First-principles data

1. ordered YCl1.5Br1.5 (space group Pm, monoclinic): PBEsol (remark: doubtful) hole effective mass (harmonic mean over directions) 1.868 m_0